Calculated properties

With PBE0-D3(BJ), we obtain for gaseous [Ta(OMe)5]2 a shortest Ta-O distance (centre to ligand) of 1.888 Å, a longest Ta-O distance (centre to ligand) of 2.146 Å, an intrinsic atomic orbital charge on the central Ta of 1.83 e, a Bader charge on the central Ta of 3.06 e and a distance between the two central atoms of 3.475 Å.
With rev-vdW-DF2//r2SCAN+rVV10, we obtain for the reaction H2 → H* + H* (dissociative adsorption) on adsorbate-free amorphous InGaZnO4 (in-plane supercell area of 1.16 nm²) (remark: not checked against measurements; one patch of a glass that a learned potential made) an adsorption energy before reaction (negative if bound) of -0.16 eV and a reaction energy (from the separated reactants to the product, at the best site found) of -0.87 eV.
Calculations on a C atom (bonded to N and 2 C; 3.2 Å above the adsorbate-free surface's top heavy atom) of intact adsorbed benzotriazole on bare (110) face of NiAl (coverage = 1.08/nm2) with RPBE ΔSCF on r2SCAN+rVV10 geometries (remark: not checked against measurements) yield a core-level C 1s binding-energy shift (relative to C bonded to N and 2 C in gaseous benzotriazole, 1.38, 1.40 and 1.41 Å from its heavy neighbours, after adding the adsorbate-free surface's work function) of -0.54 eV.
With ωB97M-V//r2SCAN+rVV10, we obtain for PCl3 on Si(100)-(2×1) where every dimer carries one OH on one atom and one H on the other, the OH always on the same side of the row (molecularly adsorbed at 0.85 per nm²) (remark: not checked against measurements; at best metastable, as a reacted form is lower in r2SCAN+rVV10) an adsorption energy (negative if bound) of -0.50 eV.
With optB88-vdW//rev-vdW-DF2, we obtain for CH3C(CH3)NCCH(ads) → CH3C(CH2)NCCH(ads) + H(ads) on CoSi(100) with mixed Co/Si termination (remark: not checked against measurements) a reaction energy (each species adsorbed separately) of -0.03 eV.
Calculations on CH3NH(ads) → CH2NH(ads) + H(ads) on CoSi2(110) with mixed Co/Si termination with rev-vdW-DF2 yield a C-H distance in the transition state (breaking bond) of 1.62 Å, a magnitude of the transition state's imaginary frequency (rigid slab) of 835 cm-1, a net Bader charge on the adsorbate in the transition state of -0.63 e and a zero-point correction to the forward barrier of -0.14 eV.
With ωB97X-D3(BJ), we obtain for gaseous [MgBr2]2 (name: magnesium dibromide dimer) a zero-point energy of 0.145 eV, a lowest harmonic wavenumber of 16 cm-1 and a highest harmonic wavenumber of 482 cm-1.
Calculations on an O atom (bonded to 1 In and 3 Zn; 2.86 Å from the defect) at interstitial H (charge -1; as H on metal; nearest metals Zn at 1.6 Å, Zn at 1.7 Å, In at 2.7 Å, Zn at 2.7 Å and In at 2.8 Å) in amorphous indium zinc oxide with an atomic In:Zn ratio of 1:3 with HSE06 on r2SCAN geometries (remark: such values missed their lab check; a learned potential made the glass; usually not the lowest form at this charge) yield a quadrupole coupling C_Q of ¹⁷O of 1.56 MHz.
With PBEsol, we obtain for polar orthorhombic (Pca21) Hf0.5Zr0.5O2 with La on 6.25% of the cation sites and compensating vacancies on 1.56% of the O sites ((111) film at -3% biaxial strain, one quasi-random Hf15Zr15La2O63 cell, single domain, axis 1 the long one and 3 along the polarization as counted from fluorite) (remark: not checked against measurements) an elastic constant C11 of 383 GPa, an elastic constant C22 of 375 GPa, an elastic constant C33 of 378 GPa, an elastic constant C23 of 136 GPa, an elastic constant C13 of 143 GPa and an elastic constant C12 of 167 GPa.
With DD-PBE0 on HSE06 geometries, we obtain for N on O's site next to N on O's site in bixbyite In2O3 [Ia-3] (charge +1, spin 1/2, about C2 symmetry, nucleus: O with 4 In at 2.11 to 2.24 Å, 2.92 Å from the atom with the most spin, mean of 2 alike) (remark: rough, as it's sensitive to the k-mesh) an isotropic ¹⁷O hyperfine coupling a of 2.05 MHz and an axial ¹⁷O hyperfine coupling b (A∥ = a + 2b) of -1.25 MHz.
With ωB97M-V/SMD//B3LYP-D4 with no outer waters, we obtain for aqueous [AsO2(H3SiO4)(OH)]⁻ (tetrahedral, singlet, ligand bound by 1 O, protonated at O ×3; ligand, in any protonation state: silicate) a Wiberg bond order from As to the ligand's O of 0.65, a lowest Wiberg bond order from As to oxo of 1.06, a highest Wiberg bond order from As to oxo of 1.15 and a Wiberg bond order from As to hydroxide of 0.71.
With PBE0-D3(BJ)/SMD//B3LYP-D4, we obtain for the aqueous cleavage of the Si-Cl bond of Si(OSiH3)3-Cl (a cluster model of SiO2 with leftover Cl) by F⁻ (microsolvated by 3 extra waters, 1 mol/L etchant, associative route) (remark: this method missed its lab check; in ωB97M-V/SMD it lies below a neighboring minimum, so is no barrier from that side) a Gibbs energy of the first transition state relative to the separated reactants (Si-F forms, 25 °C) of 47.8 kJ/mol.